clean (111) surface of Ir, reaction ZnEt* → Zn* + Et* (further dissociation; following ZnEt2 → ZnEt* + Et*; the grafted Zn is bonded to three Ir of the surface), A = 1.02 nm² per surface cell by r²SCAN+rVV10 -> d(Zn–C) at the TS (bond cleaved) 2.60 Å, lower bound on the TS imaginary frequency 53 cm⁻¹